DFT results

Hg2Ga2Se3Te (#160) (on the lattice of In2Ga2Se3Te) was studied in rVV10, where its average DOS within approximately ±0.2 eV of the Fermi level equals 0.482 states/eV per atom. Within hybrid DFT (HSE06), Cu3AsTe4 (#121) (-2% uniaxial strain along [100]) is found to have an average DOS within approximately ±0.2 eV of the Fermi level of 0.141 states/eV per atom. Within mBEEF, FeNiAl2 (#123) (on the lattice of FePdAl2) is found to have an average DOS within approximately ±0.2 eV of the Fermi level of 0.387 states/eV per atom and a mean magnitude of the group velocity on the Fermi surface of 4.150 10⁵ m/s. V6IrNi (Pm-3) was studied in AM05, where its average DOS within approximately ±0.2 eV of the Fermi level equals 0.980 states/eV per atom. Within LAK, NbZn2Ga (#123) is found to have an average DOS within approximately ±0.2 eV of the Fermi level of 0.190 states/eV per atom and a mean magnitude of the group velocity on the Fermi surface of 8.155 10⁵ m/s. MgZr3Au2NiAl2 (#38) was studied in BEEF-vdW, where its average DOS within approximately ±0.2 eV of the Fermi level equals 0.670 states/eV per atom. V2Mo3 (#166) was studied in DFT (LDA), where its average DOS within approximately ±0.2 eV of the Fermi level equals 0.622 states/eV per atom. NiAlGe (F-43m) (+1.6% uniaxial strain along [110]) was studied in hybrid DFT (HSE06), where its average DOS within approximately ±0.2 eV of the Fermi level equals 0.271 states/eV per atom, its mean magnitude of the group velocity on the Fermi surface equals 11.08 10⁵ m/s, its strain energy per atom equals 1.265 meV atom⁻¹ and its longitudinal stress in uniaxial tension (+) or compression (−) equals 2.359 GPa. Hf3TaN4 (#123) (on the lattice of Hf3ZrN4) was studied in SCAN, where its average DOS within approximately ±0.2 eV of the Fermi level equals 0.291 states/eV per atom. Within DFT (r2SCAN), TiTa3N4 (#187) (on the lattice of TiMo3N4) is found to have an average DOS within approximately ±0.2 eV of the Fermi level of 0.404 states/eV per atom. Within AM05, ZrTi2TaGe2 (#99) is found to have an average DOS within approximately ±0.2 eV of the Fermi level of 0.702 states/eV per atom. Within r2SCAN+D3(BJ)-ATM, CaAg4P2 (Cmmm) (+1.6% biaxial strain in the (001) plane, other dimensions held) is found to have an average DOS within approximately ±0.2 eV of the Fermi level of 0.249 states/eV per atom, a strain energy per atom of 5.717 meV atom⁻¹ and an average in-plane stress (tensile positive) of 3.047 GPa. TaNi4Cu (#216) was studied in DFT (r2SCAN), where its average DOS within approximately ±0.2 eV of the Fermi level equals 0.647 states/eV per atom, its direction-averaged Drude plasma frequency equals 3.069 eV and its bulk resistivity × MFP, directional mean equals 14.46 10⁻¹⁶ Ω m². MoCoRh5Ga (#47) was studied in DFT (r2SCAN), where its average DOS within approximately ±0.2 eV of the Fermi level equals 0.643 states/eV per atom. Within DFT (LDA), Y2Si3Al3 (#47) is found to have an average DOS within approximately ±0.2 eV of the Fermi level of 0.400 states/eV per atom. C49 zirconium disilicide (-3% uniaxial strain along [100]) was studied in MS-B86bl, where its average DOS within approximately ±0.2 eV of the Fermi level equals 0.214 states/eV per atom, its strain energy per atom equals 9.752 meV atom⁻¹ and its longitudinal stress in uniaxial tension (+) or compression (−) equals -6.163 GPa. Within MS-B86bl, Sn4SiGe3 (#156) is found to have an average DOS within approximately ±0.2 eV of the Fermi level of 0.020 states/eV per atom. Within WC, TaNbAsBi (#7) is found to have an average DOS within approximately ±0.2 eV of the Fermi level of 0.239 states/eV per atom. Si (elemental silicon) (#63) was studied in DFT (PBEsol), where its average DOS within approximately ±0.2 eV of the Fermi level equals 0.386 states/eV per atom and its mean magnitude of the group velocity on the Fermi surface equals 14.72 10⁵ m/s. Within DFT (PBEsol), Sr2ZnIn3 (#8) (on the lattice of Sr2MgIn3) is found to have an average DOS within approximately ±0.2 eV of the Fermi level of 0.383 states/eV per atom, a direction-averaged Drude plasma frequency of 3.155 eV and a bulk resistivity × MFP, directional mean of 27.51 10⁻¹⁶ Ω m². Within optB88-vdW, Sn2SSeTe2 (#6) is found to have an average DOS within approximately ±0.2 eV of the Fermi level of 0.400 states/eV per atom. Within r2SCAN+D3(BJ), HfZrSe2Te2 (#12) (-1.6% biaxial strain in the (100) plane) is found to have an average DOS within approximately ±0.2 eV of the Fermi level of 0.123 states/eV per atom, a strain energy per atom of 5.158 meV atom⁻¹ and an average in-plane stress (tensile positive) of -1.780 GPa. MgAlIn2 (#119) (+3% biaxial strain in the (001) plane) was studied in DFT (LDA), where its average DOS within approximately ±0.2 eV of the Fermi level equals 0.391 states/eV per atom, its mean magnitude of the group velocity on the Fermi surface equals 12.31 10⁵ m/s and its average in-plane stress (tensile positive) equals 0.914 GPa. Within DFT (PBEsol), W2CuAl5 (#123) is found to have an average DOS within approximately ±0.2 eV of the Fermi level of 0.121 states/eV per atom. PrNiB2 (#38) was studied in DFT (r2SCAN) (remark: not the ground state), where its average DOS within approximately ±0.2 eV of the Fermi level equals 0.573 states/eV per atom, its mean magnitude of the group velocity on the Fermi surface equals 2.440 10⁵ m/s, its spin polarization near EF equals 29.92 % and its largest local spin magnetic moment μ_spin equals 1.915 μB. Within optB88-vdW, Au2SnGeTe4 (#42) is found to have an average DOS within approximately ±0.2 eV of the Fermi level of 0.287 states/eV per atom. Within DFT (LDA), CaYPt2 (P4/mmm) (-0.75% uniaxial strain along [001]) is found to have an average DOS within approximately ±0.2 eV of the Fermi level of 0.398 states/eV per atom, a mean magnitude of the group velocity on the Fermi surface of 7.417 10⁵ m/s, a strain energy per atom of 0.291 meV atom⁻¹ and a longitudinal stress in uniaxial tension (+) or compression (−) of -0.630 GPa. TiRh5 (#65) was studied in hybrid DFT (HSE06), where its average DOS within approximately ±0.2 eV of the Fermi level equals 0.692 states/eV per atom, its shear modulus (VRH average) equals 147.3 GPa, its VRH Young's modulus equals 373.5 GPa, its VRH Poisson's ratio equals 0.268, its speed of sound (longitudinal, polycrystalline) equals 6.394 km/s and its transverse acoustic velocity vT in polycrystalline form equals 3.601 km/s. Within DFT (PBEsol), La3BiAs2 (#71) is found to have an average DOS within approximately ±0.2 eV of the Fermi level of 0.162 states/eV per atom, a shear modulus (VRH average) of 35.81 GPa, a VRH Young's modulus of 90.44 GPa, a VRH Poisson's ratio of 0.263, a speed of sound (longitudinal, polycrystalline) of 3.988 km/s and a transverse acoustic velocity vT in polycrystalline form of 2.262 km/s. TiTaCd2 (#123) was studied in hybrid DFT (HSE06) (remark: doubtful: the cell isn't fully relaxed), where its average DOS within approximately ±0.2 eV of the Fermi level equals 0.458 states/eV per atom, its spin polarization near EF equals 14.53 % and its largest local spin magnetic moment μ_spin equals 1.111 μB. Within BEEF-vdW, Sn3Ge4C (P3m1) (at 6 GPa) is found to have an average DOS within approximately ±0.2 eV of the Fermi level of 0.123 states/eV per atom. Within DFT (PBEsol), Sr5Al (R32) (on the lattice of Sr5Mg) (remark: doubtful: the average over energy may be far from the value at the Fermi level itself, and can even change the other way) is found to have an average DOS within approximately ±0.2 eV of the Fermi level of 1.292 states/eV per atom.